Simulation summary

We ran r2SCAN+D3(BJ) on ordered InSBr0.5I0.5 (space group Pmm2) and found that its E_f is -0.93 eV per atom.